{"compound": "rhenium at the (112̄1)[11̄00] symmetric tilt grain boundary in hcp ruthenium", "system": "one segregated atom for every 0.84 nm² of boundary", "method": "GGA-PBEsol", "remark": "the same calculation in r2SCAN missed its lab check", "segregation energy at the most stable site, relative to a substitutional site in bulk Ru (negative = favorable segregation) [eV]": -0.04}